DFT results

BiSb [P21/m, #11], uniaxially strained by -2% along [001] by DFT-PBE (remark: doubtful) => E(ε) − E(0) 3.480 meV/atom
Li4SrSe2I2 [P4/mmm, #123], +4.5% shear deformation between [001] and [100] by WC => E(ε) − E(0) 1.272 meV/atom, σ_shear 0.328 GPa